First-principles data

1. Hf2CrN3(001) surface (Immm), 9.2 Å film: DFT (PBEsol) N(E) within ~0.2 eV of E_F 0.379 states/eV per atom, electron spin polarization in an energy window around E_F 10.70 %, maximum site-projected spin moment 2.257 Bohr magnetons
2. Hf4MoPd3(110) surface (P4/mmm), 6.9 Å film: HSE12s (remark: doubtful) N(E) within ~0.2 eV of E_F 0.779 states/eV per atom
3. TiMnSb(11-20) surface (P6_3/mmc), 4.5 Å film: DFT-LDA (remark: doubtful) N(E) within ~0.2 eV of E_F 0.892 states/eV per atom, electron spin polarization in an energy window around E_F -28.98 %, maximum site-projected spin moment 3.479 Bohr magnetons
4. Y2Pt2In(100) surface (P4/mbm), 11.5 Å film: WC (remark: doubtful) N(E) within ~0.2 eV of E_F 0.574 states/eV per atom
5. Hf4O, (010) film, about 14 Å thick: rev-vdW-DF2 N(E) within ~0.2 eV of E_F 0.828 states/eV per atom
6. YSc2Ni3, (110) film, about 9 Å thick, with Ti for the outermost Sc: DFT (r2SCAN) N(E) within ~0.2 eV of E_F 0.840 states/eV per atom
7. Ti4Co5Cu(110) surface (P4/mmm), 8.4 Å film: DFT (PBEsol) N(E) within ~0.2 eV of E_F 0.775 states/eV per atom
8. rhombohedral nickel subselenide(10-10) surface, 8.6 Å film: DFT (PBEsol) N(E) within ~0.2 eV of E_F 0.629 states/eV per atom